Pd₆NiBi (P4/mmm) / r2SCAN / net magnetization 0.2 μ_B/atom